Compound & Method & Remark & Result \\
\hline
Ta$_{2}$O$_{5}$ (100) (C2/c) on top of ZrSe$_{3}$ (001) (P2$_{1}$/m) & r2SCAN+rVV10 & - & work of separation 0.36 J/m²; shortest distance across 3.08 Å; interface dipole 0.49 eV \\
Si (110)/NiSi$_{2}$ interface, with interfacial Ba & DFT (r2SCAN) & - & interface energy 0.86 J/m² \\
SrHfO$_{3}$ (010) (Pnma) on top of Pd (100) (Fm-3m) & r2SCAN+rVV10 & an idealized interface; this method failed its lab check & inverse interface capacitance with relaxed ions -0.1 m²/F; added equivalent oxide thickness with relaxed ions 0.0 Å \\
F-43m BeTe(110) on I-42d ZnSiAs2(110) & r2SCAN+rVV10 with HSE06 band edges & not checked against measurements & valence offset (film less substrate) -0.15 eV; conduction offset (film less substrate) 0.54 eV \\
Nd$_{2}$O$_{2}$Se (0001) (P-3m1) on top of BiSe$_{2}$ (10-1) (C2/m) & r2SCAN+rVV10 & - & work of separation 0.61 J/m²; shortest distance across 2.28 Å; interface dipole -0.49 eV \\
SrCN$_{2}$ (01-12) (R-3m) on top of LiO (11-20) (P6$_{3}$/mmc) & r2SCAN+rVV10 & - & work of separation 1.39 J/m²; shortest distance across 1.90 Å; interface dipole 0.34 eV \\
CdSe (0001)/CoAl interface & DFT (r2SCAN) & - & interface energy 0.76 J/m² \\
Si$_{2}$CN$_{4}$ (100) (Aea2) on top of Pd (111) (Fm-3m) & r2SCAN+rVV10 & this method missed its lab check & static permittivity of the film's bulk crystal along the normal 5.17; electronic permittivity of the film's bulk crystal along the normal 2.85 \\
I4/mmm CaO2(001) on Fm-3m PbS(100) & r2SCAN+rVV10 & - & work of separation 0.42 J/m²; shortest distance across 2.94 Å; interface dipole -0.19 eV \\
Mo$_{2}$N (001) (I4$_{1}$/amd) on top of ZrO$_{2}$ (111) (Fm-3m) & r2SCAN+rVV10 & - & shortest distance across 2.08 Å; interface dipole -0.21 eV \\
CuS (0001) (P6$_{3}$/mmc) on top of Ta$_{3}$N$_{5}$ (001) (Cmcm) & r2SCAN+rVV10 & this method failed a lab check: work of separation & work of separation 1.36 J/m² \\
ZrO$_{2}$ with a crystalline Nb$_{3}$MoN$_{4}$ metal gate, with 2 interfacial O atoms per nm² & DFT (r2SCAN) & a learned potential made the glass & work function of the parted electrode 4.999 eV; unrelaxed work of separation 3.802 J/m² \\
ZnSnAs$_{2}$ (110) (I-42d) with a CdGeAs$_{2}$ (110) (I-42d) overlayer & hybrid DFT (HSE06) & not checked against measurements & valence offset (film less substrate) -0.04 eV; conduction offset (film less substrate) -0.24 eV \\
HfO$_{2}$ (111) (Fm-3m) with a La$_{2}$O$_{2}$S (0001) (P-3m1) overlayer & r2SCAN+rVV10 with HSE06 band edges & - & valence offset (film less substrate) 0.77 eV; conduction offset (film less substrate) -0.58 eV \\
Ta on N-terminated diamond(001) & r2SCAN with HSE06 band edges & this method failed its lab check & electron barrier 3.62 eV; hole barrier 1.68 eV \\
TaN (100) (Fm-3m)/Ga$_{2}$Se$_{3}$ (010) (Cc) & r2SCAN+rVV10 with HSE06 band edges & this method failed a lab check: a barrier's change between two metals on one substrate & electron barrier 0.81 eV; hole barrier 1.25 eV \\
NiAl(110) on W2B(101) (CuAl2 structure) & r2SCAN+rVV10 & - & work of separation 3.72 J/m²; work of adhesion (at most twice the metal's surface energy) 3.72 J/m²; contact angle 30 degrees; spacing 2.03 Å \\
Fm-3m ZrO2(111) on P21/c Ba2Bi2O5(100) & r2SCAN+rVV10 with HSE06 band edges & - & valence offset (film less substrate) -1.16 eV; conduction offset (film less substrate) 1.10 eV \\
I4/mmm Pt2Si(101) on Cmcm Ta3N5(023) & r2SCAN+rVV10 with HSE06 band edges & this method failed a lab check: a barrier's change between two metals on one substrate & electron barrier 0.21 eV; hole barrier 2.02 eV \\
SrNiF$_{6}$ (10-10) (R-3m) with an Y$_{2}$GeO$_{5}$ (10-1) (C2/c) overlayer & r2SCAN+rVV10 with HSE06 band edges & - & valence offset (film less substrate) 2.46 eV; conduction offset (film less substrate) 4.49 eV \\
Ba$_{3}$SnO (110) (Pm-3m) on top of Ti$_{6}$O (10-11) (P-31c) & r2SCAN+rVV10 & - & work of separation 1.27 J/m²; shortest distance across 2.71 Å; contact potential -1.40 eV \\
P63/mmc La(0001) on I-42d MgSiAs2(110) & r2SCAN+rVV10 with HSE06 band edges & this method failed a lab check: a barrier's change between two metals on one substrate & electron barrier 0.58 eV; hole barrier 1.17 eV \\
junction between In$_{0.125}$Al$_{0.875}$N and Al$_{0.6875}$Ga$_{0.3125}$N, coherently strained to (0001)-oriented GaN & HSE06 with spin–orbit coupling & this method failed a lab check: barrier for holes & hole barrier from the first layer into the second -0.046 eV \\
junction between ZnS$_{0.3125}$Te$_{0.6875}$ and Zn$_{0.375}$Cd$_{0.625}$S$_{0.3125}$Se$_{0.6875}$, coherently strained to (110)-oriented InP & HSE06 with spin–orbit coupling & - & electron barrier from the first layer into the second -0.709 eV; hole barrier from the first layer into the second 0.767 eV; theoretical first layer's gap 1.724 eV; theoretical second layer's gap 1.782 eV \\